Simulation summary

CaZnGa (C2/m) / r²SCAN / ε_2^inter(3 eV) 11 / ε_2^inter(5 eV) 4.9
Pd5AuTe (P4/mmm) / r²SCAN / ε_2^inter(3 eV) 11 / ε_2^inter(5 eV) 4.1
Y3CuAu2 (P-3m1) / r²SCAN / ε_2^inter(0.5 eV) 64 / ε_2^inter(0.75 eV) 50 / ε_2^inter(1 eV) 27 / ε_2^inter(1.25 eV) 12 / ε_2^inter(1.5 eV) 6.4 / ε_2^inter(2 eV) 5.0
TiCu2Zn (Fm-3m) / r²SCAN / ε_2^inter(3 eV) 11 / ε_2^inter(5 eV) 11
Y3NiPt2Zn3 (P-62m) / r²SCAN / ε_2^inter(0.5 eV) 103 / ε_2^inter(0.75 eV) 60 / ε_2^inter(1 eV) 31 / ε_2^inter(1.25 eV) 26 / ε_2^inter(1.5 eV) 22 / ε_2^inter(2 eV) 14
Sc6WTe2 (P-62m) / r²SCAN / ε_2^inter(0.5 eV) 36 / ε_2^inter(0.75 eV) 43 / ε_2^inter(1 eV) 25 / ε_2^inter(1.25 eV) 23 / ε_2^inter(1.5 eV) 21 / ε_2^inter(2 eV) 24
Y2Pt3Zn (P63/mmc) / r²SCAN / ε_2^inter(3 eV) 13 / ε_2^inter(5 eV) 7.2
TiTa2C3 (Immm) / r²SCAN / ε_2^inter(0.5 eV) 35 / ε_2^inter(0.75 eV) 15 / ε_2^inter(1 eV) 9.7 / ε_2^inter(1.25 eV) 8.1 / ε_2^inter(1.5 eV) 8.0 / ε_2^inter(2 eV) 7.6